Calculated properties

## CrV(BO3)2 (R-3, #148)
r2SCAN meta-GGA results
V/N: 9 Å³/atom